Simulation summary

## Sc$_3$GaAl$_2$N$_6$ [Cm], uniaxially strained by +0.8% along [001]
PBEsol results
mean electron mass: 0.73 electron masses

## AgAl$_3$In$_2$Se$_8$ [P$\bar{4}$]
HSE12 results
onset of strong absorption (10 per μm): 3.724 eV
reflectance at 589 nm: 18.93 %
refractive index at 589 nm: 2.541
extinction coefficient at 589 nm: 0.000
refractive index at 193 nm: 2.576
extinction coefficient at 193 nm: 1.607

## CdNi$_2$Br$_6$ [P$\bar{3}$1m]
optB88-vdW+U results
volume: 26 Å³ per atom

## Cu$_2$Al$_9$ [P2$_1$/c]
HSE06 results
density of states within about 0.4 eV of the Fermi level: 0.272 states/eV per atom

## HfZn3AlGa2 [C2/m], C2/m order with 33% unlike pairs
HSE06 results
calculated band gap: 0.0 eV

## Ta5WCr4 [P4/mmm]
MACE-MPA-0 (machine-learned potential) results
remark: without LO-TO splitting
top optical phonon: 266 cm⁻¹

## Zr$_2$PdNi$_3$In$_2$ [P$\bar{4}$m2]
WC results
volume: 16 Å³ per atom

## Ru$_3$Co [Imm2]
PBEsol results
density of states within about 0.2 eV of the Fermi level: 1.059 states/eV per atom
mean Fermi velocity: 3.889 10⁵ m/s
spin polarisation near the Fermi level: 5.76 %
shear modulus (Hill average): 171.7 GPa
Young's modulus (Hill average): 437.0 GPa
largest spin moment on one atom: 0.529 μB